Simulation summary

PBEsol+U+D3(BJ) gives Bi2RuVO6 (P4/mmm) (at 12 GPa) (remark: doubtful) a net spin moment of 0.07 μB/atom.
rev-vdW-DF2 gives trigonal Mn₂PCl (P3m1, No. 156) a net spin moment of 0.06 μB/atom.
TPSS predicts that CrN (I4/mmm) has a net spin moment of 0.00 μB/atom.
DFT-r2SCAN predicts that trigonal CrHg₂OF₅ (P3₁, No. 144) has a net spin moment of 0.33 μB/atom.